First-principles data

loss of Cl⁻ from ZnCl(OSiH₃) on gas-phase electron attachment to leave neutral Zn(OSiH₃) | CCSD(T)//ωB97X-D3(BJ) (remark: not checked against measurements) | thermochemical threshold energy at 0 K 1.00 eV
gas-phase dissociative electron attachment e⁻ + WCpH → WCp⁻ + H | PBE0-D3(BJ)//ωB97X-D3(BJ) (remark: not checked against measurements; a ground state's spin is unsure) | thermochemical threshold energy at 0 K 2.75 eV
gas-phase dissociative ionization e⁻ + Si(allyl)F3 → Si(allyl)F2 + F⁺ + 2 e⁻ | r²SCAN-D4//ωB97X-D3(BJ) (remark: not checked against measurements) | thermochemical threshold energy at 0 K 24.07 eV
gas-phase dissociative ionization e⁻ + InMeI2 → InI2 + CH3⁺ + 2 e⁻ | CCSD(T)//ωB97X-D3(BJ) (remark: not checked against measurements) | thermochemical threshold energy at 0 K 12.33 eV
gas-phase dissociative ionization e⁻ + Rh(iPr-amd) → Rh + iPr-amd⁺ (rearranged) + 2 e⁻, iPr-amd: N,N'-diisopropylacetamidinato | B2GP-PLYP-D3(BJ)//ωB97X-D3(BJ) (remark: not checked against measurements; a ground state's spin is unsure; an atom's spin-orbit lowering may be too small) | thermochemical threshold energy at 0 K 8.54 eV
dissociative electron ionisation of an isolated Zn(SiCl₃)Cl molecule into ZnCl⁺, neutral SiCl₃ and 2 outgoing electrons | r²SCAN-D4//ωB97X-D3(BJ) (remark: not checked against measurements) | thermochemical threshold energy at 0 K 12.01 eV
CI₂ + Cl⁺ + 2e⁻ channel in the electron ionization of gas-phase CClI₂ | B2GP-PLYP-D3(BJ)//ωB97X-D3(BJ) (remark: not checked against measurements) | thermochemical threshold energy at 0 K 16.00 eV
the gas-phase dissociative electron attachment e⁻ + Me2S2 → SMe⁻ + SMe, parent molecule: dimethyl disulfide | ωB97M-V//ωB97X-D3(BJ) (remark: not checked against measurements) | thermochemical threshold energy at 0 K 0.93 eV
the gas-phase ion-pair formation e⁻ + Ru(MeCp)(dmpd) → Ru(dmpd)⁺ + MeCp⁻ + e⁻, dmpd: 2,4-dimethylpentadienyl | ωB97M-V//ωB97X-D3(BJ) (remark: not checked against measurements) | thermochemical threshold energy at 0 K 9.32 eV
gas-phase dissociative electron attachment e⁻ + SeCl(SMe) → SeCl⁻ + SMe | B2GP-PLYP-D3(BJ)//ωB97X-D3(BJ) (remark: not checked against measurements) | thermochemical threshold energy at 0 K 0.03 eV
the gas-phase dissociative electron attachment e⁻ + ZnMe(SiCl3) → Zn(SiCl3)⁻ + CH3 | B2GP-PLYP-D3(BJ)//ωB97X-D3(BJ) (remark: not checked against measurements) | thermochemical threshold energy at 0 K 0.58 eV
gas-phase dissociative ionization e⁻ + SeMe(vinyl) → SeMe + C2H3⁺ + 2 e⁻ | B2GP-PLYP-D3(BJ)//ωB97X-D3(BJ) (remark: not checked against measurements) | thermochemical threshold energy at 0 K 11.68 eV
gas-phase dissociative ionization e⁻ + TaCl3(NEtMe) → TaCl3 + NEtMe⁺ (rearranged) + 2 e⁻ | PBE0-D3(BJ)//ωB97X-D3(BJ) (remark: not checked against measurements; a ground state's spin is unsure) | thermochemical threshold energy at 0 K 9.10 eV
gas-phase negative ion formation via e⁻ + PdCl₂ → PdCl⁻ + Cl | CCSD(T)//ωB97X-D3(BJ) (remark: not checked against measurements) | thermochemical threshold energy at 0 K 0.11 eV
the gas-phase ion-pair formation e⁻ + BrNO → NO⁺ + Br⁻ + e⁻ | ωB97M-V//ωB97X-D3(BJ) (remark: not checked against measurements) | thermochemical threshold energy at 0 K 7.10 eV
dissociative electron capture by B(NH₂) to form B + NH₂⁻ in the gas phase | PBE0-D3(BJ)//ωB97X-D3(BJ) (remark: not checked against measurements) | thermochemical threshold energy at 0 K 5.00 eV
the gas-phase dissociative electron attachment e⁻ + GeBr2 → GeBr + Br⁻ | CCSD(T)//ωB97X-D3(BJ) (remark: not checked against measurements) | thermochemical threshold energy at 0 K 0.10 eV
gas-phase dissociative ionization e⁻ + SnMe3(vinyl) → SnMe2(vinyl) + CH3⁺ + 2 e⁻ | B2GP-PLYP-D3(BJ)//ωB97X-D3(BJ) (remark: not checked against measurements) | thermochemical threshold energy at 0 K 12.67 eV
TaH + O⁺ + 2e⁻ channel in the electron ionization of gas-phase Ta(O)H | B2GP-PLYP-D3(BJ)//ωB97X-D3(BJ) (remark: not checked against measurements; includes a large, rough spin-orbit shift; a ground state's spin is unsure) | thermochemical threshold energy at 0 K 21.82 eV
the gas-phase dissociative ionization e⁻ + CHBrI2 → CHBrI + I⁺ + 2 e⁻ | PBE0-D3(BJ)//ωB97X-D3(BJ) | thermochemical threshold energy at 0 K 12.22 eV
gas-phase dissociative electron attachment e⁻ + YCp → Y + Cp⁻ | ωB97M-V//ωB97X-D3(BJ) (remark: not checked against measurements; a ground state's spin is unsure; an atom's spin-orbit lowering may be too small) | thermochemical threshold energy at 0 K 2.27 eV
gas-phase dissociative electron attachment e⁻ + SiCl3(acac) → SiCl3 + acac⁻, acac: acetylacetonato | PBE0-D3(BJ)//ωB97X-D3(BJ) (remark: not checked against measurements) | thermochemical threshold energy at 0 K 1.29 eV
the gas-phase ion-pair formation e⁻ + MoO2(NH2)2 → MoO(NH2)2⁺ + O⁻ + e⁻ | PBE0-D3(BJ)//ωB97X-D3(BJ) (remark: not checked against measurements) | thermochemical threshold energy at 0 K 12.17 eV
gas-phase dissociative electron attachment e⁻ + ZnMe(OCH2CF3) → Zn(OCH2CF3)⁻ + CH3 | B2GP-PLYP-D3(BJ)//ωB97X-D3(BJ) (remark: not checked against measurements) | thermochemical threshold energy at 0 K 1.12 eV
gas-phase dissociative electron attachment e⁻ + PdCp(allyl) → Pd(allyl)⁻ (rearranged) + Cp | B2GP-PLYP-D3(BJ)//ωB97X-D3(BJ) (remark: not checked against measurements) | thermochemical threshold energy at 0 K 2.41 eV
loss of Cl⁻ from AlCl₂(NH₂) on gas-phase electron attachment to leave neutral AlCl(NH₂) | PBE0-D3(BJ)//ωB97X-D3(BJ) (remark: not checked against measurements) | thermochemical threshold energy at 0 K 1.44 eV
the gas-phase dissociative electron attachment e⁻ + YH(vinyl)2 → Y(vinyl)2 + H⁻ | PBE0-D3(BJ)//ωB97X-D3(BJ) (remark: not checked against measurements) | thermochemical threshold energy at 0 K 2.37 eV
gas-phase dissociative electron attachment e⁻ + HfEt → Hf + C2H5⁻ | PBE0-D3(BJ)//ωB97X-D3(BJ) (remark: not checked against measurements; an atom's spin-orbit lowering may be too small) | thermochemical threshold energy at 0 K 3.09 eV
gas-phase dissociative electron attachment e⁻ + Zr(OMe)4(OH2) → Zr(OMe)3(OH2)⁻ + OCH3 | ωB97M-V//ωB97X-D3(BJ) (remark: not checked against measurements) | thermochemical threshold energy at 0 K 4.61 eV
gas-phase dissociative ionization e⁻ + MoO2Et → Mo(O)Et⁺ (rearranged) + O + 2 e⁻ | PBE0-D3(BJ)//ωB97X-D3(BJ) (remark: not checked against measurements; a ground state's spin is unsure) | thermochemical threshold energy at 0 K 13.90 eV
dissociative electron ionisation of an isolated BHF₂ molecule into BHF⁺, atomic fluorine and 2 outgoing electrons | ωB97M-V//ωB97X-D3(BJ) (remark: not checked against measurements) | thermochemical threshold energy at 0 K 15.27 eV
gas-phase dissociative electron attachment e⁻ + SiCl(OMe)2 → SiCl(OMe)⁻ + OCH3 | CCSD(T)//ωB97X-D3(BJ) (remark: not checked against measurements) | thermochemical threshold energy at 0 K 2.48 eV